crystal & space group & case & functional & remark & result \\
\hline
tetragonal LaCoIn5 & P4/mmm & - & HSE06 hybrid DFT & - & mean density of states in a window of roughly ±0.2 eV centred on E_F 0.336 states/eV per atom \\
cubic FePdNi4 & F-43m & - & mBEEF & - & mean density of states in a window of roughly ±0.2 eV centred on E_F 0.741 states/eV per atom; spin polarization near E_F -60.62 %; highest spin moment of any atom 3.373 Bohr magnetons \\
cubic TiRuNiAl & F-43m & - & DFT-LDA & - & mean density of states in a window of roughly ±0.2 eV centred on E_F 0.720 states/eV per atom; avg. Fermi velocity v_F 3.343 10⁵ m/s \\
MnFeNiGa & F-43m & at 2.5 GPa & PBEsol+SOC & - & mean density of states in a window of roughly ±0.2 eV centred on E_F 0.628 states/eV per atom; highest spin moment of any atom 2.762 Bohr magnetons; maximum magnitude of the site-projected orbital moment 0.021 Bohr magnetons \\
orthorhombic CdSn3TeSSe2 & Amm2 & same cell size and shape as CdZn3TeSSe2 & r2SCAN+rVV10+SOC & - & mean density of states in a window of roughly ±0.2 eV centred on E_F 0.314 states/eV per atom \\
YCuGe & P63mc & - & LDA (VWN) & - & mean density of states in a window of roughly ±0.2 eV centred on E_F 0.216 states/eV per atom \\
trigonal ordered Hf0.5Zr0.5STe & P-3m1 & +1.5% isotropic strain within the (0001) plane & rVV10 & - & mean density of states in a window of roughly ±0.2 eV centred on E_F 0.343 states/eV per atom; mean in-plane stress (negative in compression) 1.672 GPa \\
orthorhombic ZrNi5 & Cmmm & uniaxial strain ∥ [010]: +1.6% & HISS & - & mean density of states in a window of roughly ±0.2 eV centred on E_F 0.323 states/eV per atom; strain energy 1.342 meV/atom; uniaxial stress σ (positive in tension) 2.310 GPa \\
hexagonal Sc2S & P63/mmc & same cell size and shape as Sc2Se & rMS-RPBEl & - & mean density of states in a window of roughly ±0.2 eV centred on E_F 1.660 states/eV per atom \\
hexagonal Zr4AsN2S & P-6m2 & - & HSE06 hybrid DFT & - & mean density of states in a window of roughly ±0.2 eV centred on E_F 0.331 states/eV per atom \\
rhombohedral Mo2Si3C5 & R3m & uniaxial strain ∥ [0001]: -1% & HSE06 hybrid DFT & - & mean density of states in a window of roughly ±0.2 eV centred on E_F 0.216 states/eV per atom; strain energy 1.507 meV/atom; uniaxial stress σ (positive in tension) -4.455 GPa \\
rhombohedral Sr2CuZn & R3m & same cell size and shape as Ba2CuZn & optPBE-vdW & - & mean density of states in a window of roughly ±0.2 eV centred on E_F 0.693 states/eV per atom; avg. Fermi velocity v_F 5.036 10⁵ m/s \\
rhombohedral SrGe2 & R-3m & - & SCAN & - & mean density of states in a window of roughly ±0.2 eV centred on E_F 0.142 states/eV per atom \\
tetragonal WCoAl5 & P4/mmm & - & HSE06 hybrid DFT & - & mean density of states in a window of roughly ±0.2 eV centred on E_F 0.494 states/eV per atom \\
tetragonal ZrTaNb2N4 & P4mm & - & DFT-LDA & - & mean density of states in a window of roughly ±0.2 eV centred on E_F 0.427 states/eV per atom \\
rhombohedral V2GaC & R3m & - & HSE12s & - & mean density of states in a window of roughly ±0.2 eV centred on E_F 0.460 states/eV per atom; avg. Fermi velocity v_F 3.895 10⁵ m/s \\
hexagonal TiRu3 & P63/mmc & - & AM05 & - & mean density of states in a window of roughly ±0.2 eV centred on E_F 1.141 states/eV per atom \\
trigonal Al3BN2P2 & P3m1 & - & TM & - & mean density of states in a window of roughly ±0.2 eV centred on E_F 0.067 states/eV per atom \\
cubic MgTi3C & Pm-3m & - & DFT-LDA & - & mean density of states in a window of roughly ±0.2 eV centred on E_F 0.602 states/eV per atom; shear modulus (VRH average) 106.2 GPa; E_Hill 257.3 GPa; second-order elastic constant C11 321.5 GPa; second-order elastic constant C12 61.98 GPa; second-order elastic constant C44 92.87 GPa \\
tetragonal Mn2Bi & P4/nmm & - & r2SCAN meta-GGA & not the ground state & mean density of states in a window of roughly ±0.2 eV centred on E_F 0.718 states/eV per atom; spin polarization near E_F -46.59 %; highest spin moment of any atom 4.167 Bohr magnetons \\
WRh2Al & I4/mmm & - & WC & - & mean density of states in a window of roughly ±0.2 eV centred on E_F 0.884 states/eV per atom; avg. Fermi velocity v_F 2.911 10⁵ m/s \\
tetragonal TiW2Sb & P42/mmc & - & r2SCAN meta-GGA & - & mean density of states in a window of roughly ±0.2 eV centred on E_F 0.490 states/eV per atom \\
cubic HfMo3N4 & Pm-3m & same cell size and shape as HfTi3N4 & DFT-LDA & - & mean density of states in a window of roughly ±0.2 eV centred on E_F 0.710 states/eV per atom \\
ScZrF6 & Fm-3m & - & DFT (PBEsol) & - & mean density of states in a window of roughly ±0.2 eV centred on E_F 0.577 states/eV per atom; shear modulus (VRH average) 33.46 GPa; E_Hill 89.57 GPa; second-order elastic constant C11 244.7 GPa; second-order elastic constant C12 16.36 GPa; second-order elastic constant C44 9.76 GPa \\
hexagonal CaAuSi & P-6m2 & - & DFT-LDA & doubtful: it relaxed to a cell whose proportions differ from the given one's by over 8% & mean density of states in a window of roughly ±0.2 eV centred on E_F 0.408 states/eV per atom; avg. Fermi velocity v_F 6.533 10⁵ m/s \\
tetragonal BaFe2SbAs & I4mm & - & HSE06 hybrid DFT & doubtful: a missing or small moment may come from starting with too little spin, or none & mean density of states in a window of roughly ±0.2 eV centred on E_F 0.317 states/eV per atom; shear modulus (VRH average) 41.03 GPa; E_Hill 102.6 GPa; second-order elastic constant C11 173.7 GPa; second-order elastic constant C12 22.02 GPa; second-order elastic constant C13 56.35 GPa \\
triclinic AgAl7 & P-1 & - & r2SCAN meta-GGA & - & mean density of states in a window of roughly ±0.2 eV centred on E_F 0.329 states/eV per atom \\
PtMn & R-3m & - & HSE06 hybrid DFT & not the ground state; doubtful & mean density of states in a window of roughly ±0.2 eV centred on E_F 0.862 states/eV per atom; avg. Fermi velocity v_F 4.707 10⁵ m/s \\
tetragonal YTiWIr2 & I-4m2 & - & MS-B86bl & - & mean density of states in a window of roughly ±0.2 eV centred on E_F 0.643 states/eV per atom \\
cubic ZrCuIn & F-43m & same cell size and shape as ZrAuIn & DFT-LDA & - & mean density of states in a window of roughly ±0.2 eV centred on E_F 0.200 states/eV per atom; avg. Fermi velocity v_F 2.524 10⁵ m/s \\
FeSi & Pm-3m & +1% biaxial strain in the (001) plane & DFT-LDA & - & mean density of states in a window of roughly ±0.2 eV centred on E_F 0.378 states/eV per atom; strain energy 3.515 meV/atom; mean in-plane stress (negative in compression) 5.488 GPa \\
tetragonal HfCo2Au & P4/mmm & - & r2SCAN+rVV10 & - & mean density of states in a window of roughly ±0.2 eV centred on E_F 0.298 states/eV per atom; avg. Fermi velocity v_F 3.540 10⁵ m/s; spin polarization near E_F -68.67 %; highest spin moment of any atom 0.755 Bohr magnetons \\